HSE06 gives a neutral O vacancy (site 1 of 2) in LuH2O2Cl [P21/m, No. 11] (periodic cell with 24 atoms) a theoretical widest gap near the Fermi level of 5.989 eV and a theoretical gap between filled and empty levels of 5.989 eV.